Calculated properties

PBE gives InGa3AlSb5 (space group R3m) a C44 of 23.12 GPa, a Poisson's ratio (Hill) of 0.256, a hardness (Vickers, empirical estimate) of 3.817 GPa, a longitudinal wave velocity of the polycrystalline aggregate of 3.895 km s⁻¹, a v_t (polycrystal) of 2.230 km s⁻¹ and a Debye temperature from elastic constants of 233.9 K.